Simulation summary

| Formula | Space group | Functional | Result |
|---|---|---|---|
| AgMgGaSe3 | Cm | r²SCAN+rVV10 | piezoelectric d coefficient for hydrostatic loading 0.5 pC/N; highest piezoelectric charge constant in shear 13.4 pC/N; highest piezoelectric coupling k² for thickness-shear vibration 2.7 %; thin-film sensor figure of merit (FOM) under substrate clamping 3.4 GV/m |
| Be3Si9B36C | R3m | DFT (r2SCAN) | piezoelectric d coefficient for hydrostatic loading 0.9 pC/N; minimum principal strain per unit electric field along the polar axis 0.3 pC/N; highest piezoelectric charge constant in shear 1.5 pC/N; highest piezoelectric coupling k² for thickness-shear vibration 0.2 % |